Relaxed structures from a DFT study of the etch step (*NH)2(*O)SiF + HF(g) + NH3(g) → (*NH)(*O)SiF2 + *NH2 + NH3(g) (HF breaking the Si-N back bond, with NH3 as the proton's relay) on amorphous Si2N2O with 1.7 NH2, 3.4 OH and 3.4 NH per nm²

They can include metastable forms, forms that only their symmetry keeps from distorting, and reference structures, such as a clean host or a free molecule. Many lattices were held, and may come from another functional. Learned potentials proposed many of the starting structures, and made any amorphous part.

A slab (2 F, 27 H, 39 N, 17 O and 35 Si atoms), relaxed in r2SCAN+rVV10 with the first 43 atoms held:
120
Lattice="10.922 0 0 0.0679 10.7905 0 0 0 27.5" pbc="T T F"
H 0.708 9.594 6
H 10.115 7.177 6.79
N 0.896 10.101 6.853
H 7.609 5.787 6.981
H 4.85 7.588 7.139
H 3.106 3.447 7.18
H 0.412 4.178 7.151
H 6.426 8.573 7.28
H 3.903 5.499 7.486
H 7.761 3.693 7.649
O 9.733 1.228 7.785
H 4.053 0.94 7.923
N 7.094 8.241 7.956
Si 10.594 10.637 7.956
N 2.712 3.195 8.079
Si 4.576 6.609 8.206
Si 7.427 6.565 8.23
Si 10.137 7.73 8.165
N 9.49 9.339 8.226
N 7.232 0.273 8.261
Si 1.631 9.395 8.302
H 3.095 9.39 8.338
N 7.762 3.069 8.437
Si 1.142 3.917 8.402
H 6.286 0.528 8.525
Si 8.35 1.501 8.583
N 0.922 7.84 8.628
Si 3.59 1.934 8.909
Si 7.85 9.495 8.861
N 6.018 6.035 9.082
N 8.939 6.819 9.06
N 0.775 10.541 9.269
N 3.588 7.161 9.469
O 0.424 2.97 9.571
N 1.164 5.246 9.554
Si 1.85 6.815 9.665
O 4.874 2.335 9.835
O 2.588 1.441 10.069
Si 8.107 3.356 10.133
N 8.503 1.684 10.305
N 9.365 4.446 10.44
Si 9.002 6.091 10.548
Si 0.161 4.258 10.594
Si 1.455 0.441 10.61
N 7.655 9.658 10.608
Si 6.164 5.467 10.73
N 6.688 3.829 10.954
Si 3.833 7.171 11.187
Si 7.771 0.537 11.256
Si 5.564 2.572 11.286
O 10.337 6.611 11.289
N 2.102 7.254 11.347
O 2.45 10.032 11.27
N 7.524 6.309 11.395
O 4.795 5.887 11.497
N 0.429 1.038 11.888
N 6.264 1.111 11.96
O 4.397 8.36 12.146
Si 1.804 8.779 12.067
N 0.136 9.107 12.091
O 4.583 3.379 12.28
N 0.416 4.021 12.323
Si 7.969 9.204 12.308
N 8.801 10.723 12.535
Si 10.426 7.635 12.558
Si 10.47 10.616 12.702
Si 0.822 2.416 12.872
Si 8.005 6.407 13.041
N 8.825 7.911 12.977
N 2.445 2.23 13.315
Si 5.918 0.169 13.425
N 6.632 9.329 13.391
Si 3.675 3.363 13.592
Si 10.734 5.064 13.716
N 0.366 6.731 13.706
N 2.316 8.665 13.715
Si 3.986 8.969 13.658
N 4.311 10.673 13.742
N 8.978 5.152 13.767
O 3.2 4.809 14.139
O 10.887 2.154 14.26
N 6.872 6.462 14.306
O 10.72 10.481 14.329
Si 3.239 1.12 14.398
O 6.628 0.976 14.68
Si 6.46 8.114 14.69
N 4.392 2.396 14.824
O 6.815 3.698 14.838
Si 1.374 7.673 14.774
Si 7.703 5.068 15.016
N 4.785 8.224 14.969
N 0.615 4.551 15.148
Si 0.313 0.904 15.266
Si 6.02 2.362 15.276
Si 2.225 5.026 15.446
H 4.269 7.449 15.387
N 2.016 0.663 15.486
H 10.847 9.15 15.512
H 0.29 3.709 15.601
N 2.358 6.681 15.784
O 0.516 8.483 15.898
H 7.809 9.417 15.892
O 7.375 8.561 15.979
H 2.283 10.78 16.218
N 8.083 5.221 16.644
O 10.546 0.977 16.694
F 2.759 4.197 16.692
H 4.928 9.789 16.737
H 2.158 6.906 16.754
H 9.751 1.552 16.923
N 6.239 2.173 17.026
H 8.536 6.069 16.958
H 8.438 4.386 17.112
H 7.378 2.26 17.229
H 5.865 1.234 17.315
F 8.646 2.486 17.301
H 5.767 2.894 17.566
N 5.254 10.293 17.563
H 6.016 9.722 17.917
H 4.511 10.247 18.254

A slab (1 F, 23 H, 38 N, 17 O and 35 Si atoms), relaxed in r2SCAN+rVV10 with the first 43 atoms held:
114
Lattice="10.922 0 0 0.0679 10.7905 0 0 0 27.5" pbc="T T F"
H 0.708 9.594 6
H 10.115 7.177 6.79
N 0.896 10.101 6.853
H 7.609 5.787 6.981
H 4.85 7.588 7.139
H 3.106 3.447 7.18
H 0.412 4.178 7.151
H 6.426 8.573 7.28
H 3.903 5.499 7.486
H 7.761 3.693 7.649
O 9.733 1.228 7.785
H 4.053 0.94 7.923
N 7.094 8.241 7.956
Si 10.594 10.637 7.956
N 2.712 3.195 8.079
Si 4.576 6.609 8.206
Si 7.427 6.565 8.23
Si 10.137 7.73 8.165
N 9.49 9.339 8.226
N 7.232 0.273 8.261
Si 1.631 9.395 8.302
H 3.095 9.39 8.338
N 7.762 3.069 8.437
Si 1.142 3.917 8.402
H 6.286 0.528 8.525
Si 8.35 1.501 8.583
N 0.922 7.84 8.628
Si 3.59 1.934 8.909
Si 7.85 9.495 8.861
N 6.018 6.035 9.082
N 8.939 6.819 9.06
N 0.775 10.541 9.269
N 3.588 7.161 9.469
O 0.424 2.97 9.571
N 1.164 5.246 9.554
Si 1.85 6.815 9.665
O 4.874 2.335 9.835
O 2.588 1.441 10.069
Si 8.107 3.356 10.133
N 8.503 1.684 10.305
N 9.365 4.446 10.44
Si 9.002 6.091 10.548
Si 0.161 4.258 10.594
Si 1.458 0.439 10.607
N 7.651 9.662 10.61
Si 6.164 5.467 10.73
N 6.687 3.829 10.954
Si 3.832 7.173 11.186
Si 7.764 0.541 11.259
Si 5.561 2.573 11.292
O 10.338 6.607 11.29
N 2.101 7.253 11.348
O 2.452 10.031 11.264
N 7.525 6.309 11.391
O 4.797 5.891 11.499
N 0.437 1.04 11.889
N 6.266 1.118 11.978
O 4.387 8.369 12.139
Si 1.805 8.779 12.063
N 0.135 9.108 12.075
O 4.577 3.383 12.277
N 0.421 4.021 12.321
Si 7.959 9.208 12.315
N 8.798 10.727 12.535
Si 10.424 7.639 12.551
Si 10.465 10.614 12.682
Si 0.838 2.42 12.867
Si 8.009 6.412 13.035
N 8.826 7.915 12.97
N 2.452 2.239 13.337
Si 5.915 0.172 13.448
N 6.624 9.326 13.398
Si 3.701 3.361 13.612
Si 10.738 5.071 13.71
N 0.363 6.739 13.705
N 2.307 8.676 13.714
Si 3.981 8.971 13.656
N 4.302 10.674 13.74
N 8.983 5.154 13.761
O 3.223 4.81 14.153
O 10.899 2.148 14.258
N 6.872 6.453 14.291
O 10.715 10.47 14.313
Si 3.255 1.127 14.412
O 6.615 0.945 14.727
Si 6.443 8.095 14.69
N 4.414 2.385 14.832
O 6.812 3.679 14.793
Si 1.369 7.68 14.772
N 4.775 8.21 14.95
Si 7.684 5.045 14.98
N 0.623 4.555 15.14
Si 0.34 0.88 15.225
Si 6.045 2.35 15.354
Si 2.234 5.034 15.445
H 4.25 7.466 15.406
N 2.021 0.663 15.507
H 0.341 3.673 15.539
H 10.779 9.093 15.52
N 2.351 6.69 15.782
O 0.507 8.485 15.902
O 7.39 8.476 15.975
H 7.416 9.416 16.183
H 2.285 10.725 16.186
H 9.556 1.059 16.645
N 8.058 5.205 16.617
O 10.517 1.002 16.66
F 2.744 4.206 16.7
H 2.165 6.916 16.755
H 8.541 6.033 16.937
N 6.386 2.28 17.029
H 8.291 4.39 17.164
H 6.06 1.468 17.536
H 6.163 3.109 17.566

A slab (2 F, 27 H, 39 N, 17 O and 35 Si atoms), relaxed in r2SCAN+rVV10 with the first 43 atoms held:
120
Lattice="10.922 0 0 0.0679 10.7905 0 0 0 27.5" pbc="T T F"
H 0.708 9.594 6
H 10.115 7.177 6.79
N 0.896 10.101 6.853
H 7.609 5.787 6.981
H 4.85 7.588 7.139
H 3.106 3.447 7.18
H 0.412 4.178 7.151
H 6.426 8.573 7.28
H 3.903 5.499 7.486
H 7.761 3.693 7.649
O 9.733 1.228 7.785
H 4.053 0.94 7.923
N 7.094 8.241 7.956
Si 10.594 10.637 7.956
N 2.712 3.195 8.079
Si 4.576 6.609 8.206
Si 7.427 6.565 8.23
Si 10.137 7.73 8.165
N 9.49 9.339 8.226
N 7.232 0.273 8.261
Si 1.631 9.395 8.302
H 3.095 9.39 8.338
N 7.762 3.069 8.437
Si 1.142 3.917 8.402
H 6.286 0.528 8.525
Si 8.35 1.501 8.583
N 0.922 7.84 8.628
Si 3.59 1.934 8.909
Si 7.85 9.495 8.861
N 6.018 6.035 9.082
N 8.939 6.819 9.06
N 0.775 10.541 9.269
N 3.588 7.161 9.469
O 0.424 2.97 9.571
N 1.164 5.246 9.554
Si 1.85 6.815 9.665
O 4.874 2.335 9.835
O 2.588 1.441 10.069
Si 8.107 3.356 10.133
N 8.503 1.684 10.305
N 9.365 4.446 10.44
Si 9.002 6.091 10.548
Si 0.161 4.258 10.594
Si 1.454 0.443 10.609
N 7.655 9.657 10.616
Si 6.161 5.465 10.728
N 6.687 3.828 10.956
Si 3.834 7.18 11.187
Si 7.771 0.537 11.259
Si 5.564 2.567 11.29
O 10.338 6.612 11.285
N 2.103 7.26 11.347
O 2.45 10.037 11.271
N 7.521 6.309 11.386
O 4.796 5.894 11.5
N 0.426 1.041 11.884
N 6.264 1.107 11.966
O 4.396 8.374 12.142
Si 1.802 8.784 12.067
N 0.133 9.112 12.091
O 4.588 3.38 12.286
N 0.429 4.022 12.317
Si 7.967 9.211 12.329
N 8.801 10.729 12.541
Si 10.425 7.639 12.552
Si 10.47 10.622 12.707
Si 0.827 2.414 12.867
Si 8.004 6.407 13.026
N 8.826 7.908 12.975
N 2.448 2.229 13.315
N 6.642 9.33 13.433
Si 5.928 0.177 13.451
Si 3.674 3.368 13.594
N 8.99 5.145 13.732
Si 10.748 5.066 13.696
N 0.369 6.734 13.696
N 2.312 8.677 13.716
Si 3.984 8.979 13.657
N 4.317 10.681 13.761
O 3.193 4.816 14.135
O 10.886 2.166 14.252
N 6.887 6.444 14.3
O 10.737 10.494 14.329
Si 3.24 1.129 14.412
O 6.631 1.019 14.68
Si 6.45 8.088 14.709
N 4.384 2.414 14.839
Si 1.364 7.685 14.769
O 6.798 3.737 14.937
Si 7.754 5.061 14.999
N 4.775 8.21 14.954
N 0.607 4.564 15.148
Si 0.31 0.922 15.27
Si 6.005 2.374 15.312
Si 2.22 5.037 15.442
H 4.245 7.455 15.389
N 2.013 0.692 15.503
H 10.809 9.144 15.515
H 0.304 3.696 15.565
N 2.347 6.693 15.781
O 0.476 8.469 15.889
O 7.318 8.501 16.041
H 2.221 0.089 16.292
H 7.74 7.759 16.49
N 8.312 5.267 16.585
O 10.549 1.027 16.698
F 2.753 4.214 16.692
H 9.176 5.792 16.671
H 2.149 6.916 16.753
H 4.801 9.813 16.803
H 9.732 1.561 16.925
N 6.204 2.154 17.056
H 8.422 4.388 17.102
H 5.842 1.199 17.322
H 7.348 2.256 17.274
F 8.598 2.501 17.355
H 6.236 9.768 17.5
N 5.35 10.269 17.532
H 5.705 2.849 17.607
H 4.908 10.049 18.419

A slab (2 F, 27 H, 39 N, 17 O and 35 Si atoms), relaxed in r2SCAN+rVV10 with the first 43 atoms held:
120
Lattice="10.922 0 0 0.0679 10.7905 0 0 0 27.5" pbc="T T F"
H 0.708 9.594 6
H 10.115 7.177 6.79
N 0.896 10.101 6.853
H 7.609 5.787 6.981
H 4.85 7.588 7.139
H 3.106 3.447 7.18
H 0.412 4.178 7.151
H 6.426 8.573 7.28
H 3.903 5.499 7.486
H 7.761 3.693 7.649
O 9.733 1.228 7.785
H 4.053 0.94 7.923
N 7.094 8.241 7.956
Si 10.594 10.637 7.956
N 2.712 3.195 8.079
Si 4.576 6.609 8.206
Si 7.427 6.565 8.23
Si 10.137 7.73 8.165
N 9.49 9.339 8.226
N 7.232 0.273 8.261
Si 1.631 9.395 8.302
H 3.095 9.39 8.338
N 7.762 3.069 8.437
Si 1.142 3.917 8.402
H 6.286 0.528 8.525
Si 8.35 1.501 8.583
N 0.922 7.84 8.628
Si 3.59 1.934 8.909
Si 7.85 9.495 8.861
N 6.018 6.035 9.082
N 8.939 6.819 9.06
N 0.775 10.541 9.269
N 3.588 7.161 9.469
O 0.424 2.97 9.571
N 1.164 5.246 9.554
Si 1.85 6.815 9.665
O 4.874 2.335 9.835
O 2.588 1.441 10.069
Si 8.107 3.356 10.133
N 8.503 1.684 10.305
N 9.365 4.446 10.44
Si 9.002 6.091 10.548
Si 0.161 4.258 10.594
Si 1.456 0.44 10.609
N 7.655 9.659 10.612
Si 6.16 5.463 10.727
N 6.686 3.829 10.956
Si 3.832 7.173 11.186
Si 7.767 0.541 11.259
Si 5.56 2.57 11.295
O 10.334 6.606 11.294
N 2.101 7.253 11.347
O 2.45 10.031 11.267
N 7.522 6.31 11.385
O 4.794 5.887 11.497
N 0.431 1.039 11.885
N 6.264 1.111 11.968
O 4.393 8.366 12.139
Si 1.804 8.779 12.065
N 0.134 9.108 12.082
O 4.591 3.377 12.302
N 0.423 4.019 12.322
Si 7.963 9.215 12.32
N 8.801 10.729 12.537
Si 10.425 7.64 12.555
Si 10.469 10.617 12.698
Si 0.832 2.411 12.873
Si 8.003 6.423 13.02
N 8.825 7.916 12.976
N 2.45 2.226 13.324
N 6.63 9.33 13.408
Si 5.915 0.181 13.45
Si 3.689 3.349 13.622
Si 10.748 5.062 13.699
N 8.983 5.153 13.75
N 0.364 6.731 13.701
N 2.312 8.664 13.714
Si 3.984 8.973 13.655
N 4.303 10.673 13.741
O 3.198 4.798 14.164
O 10.888 2.155 14.256
N 6.855 6.435 14.273
O 10.732 10.473 14.319
Si 3.236 1.115 14.415
O 6.607 0.983 14.705
Si 6.445 8.093 14.688
Si 1.37 7.676 14.77
N 4.382 2.381 14.859
O 6.808 3.677 14.86
Si 7.685 5.028 14.915
N 4.778 8.204 14.948
N 0.594 4.56 15.156
Si 0.305 0.9 15.26
Si 6.001 2.344 15.396
H 4.242 7.461 15.394
N 2.004 0.662 15.498
Si 2.211 5.022 15.457
H 10.805 9.12 15.515
H 0.274 3.705 15.589
N 2.346 6.681 15.793
O 0.49 8.465 15.893
O 7.405 8.419 15.974
H 2.208 0.01 16.248
H 7.549 9.351 16.171
N 8.218 5.206 16.582
O 10.48 0.977 16.664
F 2.724 4.208 16.719
H 8.878 5.972 16.708
H 2.11 6.905 16.756
H 9.878 1.742 16.881
H 8.667 4.17 16.923
N 6.158 2.364 17.09
F 9.003 2.984 17.186
H 7.355 5.396 17.17
H 7.124 2.389 17.421
H 4.925 5.884 17.4
H 5.608 1.707 17.627
H 5.498 4.383 17.739
N 5.685 5.383 17.852
H 5.623 5.596 18.842

A slab (1 F, 23 H, 38 N, 17 O and 35 Si atoms), relaxed in r2SCAN+rVV10 with the first 43 atoms held:
114
Lattice="10.922 0 0 0.0679 10.7905 0 0 0 27.5" pbc="T T F"
H 0.708 9.594 6
H 10.115 7.177 6.79
N 0.896 10.101 6.853
H 7.609 5.787 6.981
H 4.85 7.588 7.139
H 3.106 3.447 7.18
H 0.412 4.178 7.151
H 6.426 8.573 7.28
H 3.903 5.499 7.486
H 7.761 3.693 7.649
O 9.733 1.228 7.785
H 4.053 0.94 7.923
N 7.094 8.241 7.956
Si 10.594 10.637 7.956
N 2.712 3.195 8.079
Si 4.576 6.609 8.206
Si 7.427 6.565 8.23
Si 10.137 7.73 8.165
N 9.49 9.339 8.226
N 7.232 0.273 8.261
Si 1.631 9.395 8.302
H 3.095 9.39 8.338
N 7.762 3.069 8.437
Si 1.142 3.917 8.402
H 6.286 0.528 8.525
Si 8.35 1.501 8.583
N 0.922 7.84 8.628
Si 3.59 1.934 8.909
Si 7.85 9.495 8.861
N 6.018 6.035 9.082
N 8.939 6.819 9.06
N 0.775 10.541 9.269
N 3.588 7.161 9.469
O 0.424 2.97 9.571
N 1.164 5.246 9.554
Si 1.85 6.815 9.665
O 4.874 2.335 9.835
O 2.588 1.441 10.069
Si 8.107 3.356 10.133
N 8.503 1.684 10.305
N 9.365 4.446 10.44
Si 9.002 6.091 10.548
Si 0.161 4.258 10.594
Si 1.457 0.442 10.606
N 7.65 9.662 10.612
Si 6.165 5.468 10.731
N 6.687 3.83 10.955
Si 3.834 7.177 11.185
Si 7.762 0.542 11.259
Si 5.561 2.573 11.292
O 10.339 6.605 11.29
N 2.103 7.255 11.347
O 2.451 10.036 11.267
N 7.526 6.309 11.392
O 4.799 5.895 11.5
N 0.428 1.041 11.882
N 6.266 1.119 11.982
O 4.39 8.377 12.135
Si 1.805 8.782 12.06
N 0.134 9.107 12.064
O 4.572 3.383 12.274
N 0.42 4.021 12.322
Si 7.956 9.21 12.32
Si 10.425 7.64 12.548
N 8.795 10.729 12.537
Si 10.463 10.612 12.673
Si 0.828 2.418 12.866
Si 8.008 6.415 13.036
N 8.827 7.917 12.972
N 2.445 2.232 13.321
N 6.629 9.328 13.414
Si 5.927 0.179 13.463
Si 3.681 3.366 13.597
Si 10.742 5.073 13.709
N 0.368 6.742 13.7
N 2.308 8.682 13.711
Si 3.984 8.978 13.652
N 4.311 10.68 13.75
N 8.991 5.162 13.763
O 3.203 4.815 14.138
O 10.898 2.141 14.261
N 6.87 6.44 14.288
O 10.72 10.461 14.302
Si 3.249 1.129 14.404
O 6.617 0.979 14.733
O 6.811 3.658 14.745
Si 6.436 8.077 14.695
N 4.381 2.404 14.835
Si 1.374 7.682 14.768
N 4.768 8.204 14.943
Si 7.696 5.012 14.964
N 0.622 4.555 15.138
Si 0.344 0.867 15.216
Si 5.999 2.373 15.351
Si 2.229 5.034 15.442
H 4.233 7.463 15.396
N 2.022 0.664 15.505
H 10.771 9.078 15.527
H 0.288 3.72 15.596
N 2.355 6.69 15.779
O 0.512 8.482 15.903
O 7.359 8.448 16.002
H 2.291 10.725 16.181
H 7.242 9.351 16.315
H 9.557 0.851 16.609
N 8.179 5.039 16.576
O 10.512 0.947 16.652
F 2.749 4.209 16.696
H 2.163 6.916 16.75
H 8.608 5.86 16.977
N 6.106 2.391 17.055
H 7.629 4.515 17.243
H 6.822 1.895 17.561
H 5.241 2.412 17.576

A slab (2 F, 27 H, 39 N, 17 O and 35 Si atoms), relaxed in r2SCAN+rVV10 with the first 43 atoms held:
120
Lattice="10.922 0 0 0.0679 10.7905 0 0 0 27.5" pbc="T T F"
H 0.708 9.594 6
H 10.115 7.177 6.79
N 0.896 10.101 6.853
H 7.609 5.787 6.981
H 4.85 7.588 7.139
H 3.106 3.447 7.18
H 0.412 4.178 7.151
H 6.426 8.573 7.28
H 3.903 5.499 7.486
H 7.761 3.693 7.649
O 9.733 1.228 7.785
H 4.053 0.94 7.923
N 7.094 8.241 7.956
Si 10.594 10.637 7.956
N 2.712 3.195 8.079
Si 4.576 6.609 8.206
Si 7.427 6.565 8.23
Si 10.137 7.73 8.165
N 9.49 9.339 8.226
N 7.232 0.273 8.261
Si 1.631 9.395 8.302
H 3.095 9.39 8.338
N 7.762 3.069 8.437
Si 1.142 3.917 8.402
H 6.286 0.528 8.525
Si 8.35 1.501 8.583
N 0.922 7.84 8.628
Si 3.59 1.934 8.909
Si 7.85 9.495 8.861
N 6.018 6.035 9.082
N 8.939 6.819 9.06
N 0.775 10.541 9.269
N 3.588 7.161 9.469
O 0.424 2.97 9.571
N 1.164 5.246 9.554
Si 1.85 6.815 9.665
O 4.874 2.335 9.835
O 2.588 1.441 10.069
Si 8.107 3.356 10.133
N 8.503 1.684 10.305
N 9.365 4.446 10.44
Si 9.002 6.091 10.548
Si 0.161 4.258 10.594
Si 1.46 0.438 10.61
N 7.657 9.647 10.604
Si 6.164 5.465 10.73
N 6.688 3.827 10.954
Si 7.77 0.527 11.24
Si 3.833 7.169 11.189
Si 5.567 2.566 11.282
O 10.338 6.6 11.295
N 2.103 7.249 11.349
O 2.455 10.027 11.265
N 7.523 6.304 11.4
O 4.793 5.881 11.497
N 0.443 1.038 11.892
N 6.251 1.088 11.913
Si 1.805 8.776 12.064
N 0.136 9.101 12.066
O 4.393 8.357 12.152
O 4.612 3.363 12.311
N 0.412 4.016 12.329
Si 7.968 9.206 12.312
N 8.805 10.724 12.52
Si 10.423 7.638 12.554
Si 10.471 10.61 12.683
Si 0.832 2.412 12.885
Si 7.995 6.412 13.05
N 8.824 7.911 12.973
N 2.456 2.242 13.345
Si 5.91 0.171 13.388
N 6.627 9.335 13.388
Si 3.695 3.367 13.618
Si 10.732 5.07 13.718
N 0.358 6.74 13.712
N 2.312 8.672 13.716
Si 3.985 8.976 13.662
N 4.308 10.685 13.744
N 8.969 5.154 13.787
O 3.221 4.818 14.15
O 10.902 2.132 14.277
N 6.873 6.486 14.327
O 10.734 10.449 14.3
Si 3.248 1.13 14.428
O 6.649 1.032 14.572
Si 6.478 8.155 14.73
Si 1.366 7.685 14.777
N 4.405 2.411 14.87
O 6.864 3.713 15.017
N 4.788 8.249 14.979
N 0.62 4.551 15.147
Si 7.715 5.122 15.056
Si 0.309 0.852 15.259
Si 6.045 2.344 15.292
Si 2.23 5.038 15.445
H 4.287 7.467 15.399
N 2.015 0.672 15.511
H 0.367 3.639 15.499
H 10.762 9.078 15.578
N 2.353 6.692 15.784
O 0.515 8.477 15.923
O 7.391 8.544 16.01
H 2.284 10.775 16.229
H 7.639 9.466 16.267
O 10.502 0.91 16.675
F 2.75 4.21 16.696
N 8.125 5.418 16.67
H 4.693 9.719 16.674
H 9.552 0.605 16.784
H 2.145 6.909 16.754
H 8.407 6.369 16.88
F 8.083 0.147 16.987
H 7.207 1.171 17.025
N 6.307 1.874 16.993
H 8.693 4.756 17.178
H 5.551 1.194 17.27
N 4.819 10.316 17.496
H 6.367 2.625 17.673
H 5.571 9.874 18.02
H 3.98 10.234 18.063
